Calculated properties

Task: estimate the MACE-MPA-0 (machine-learned potential) result for ordered Ba0.5Ca1.5PdO3 (C2) (remark: doubtful: the cell and its end members may not have kept one structure).
Answer: energy of mixing from Ba2PdO3 and Ca2PdO3 in the Immm structure 43.66 meV/atom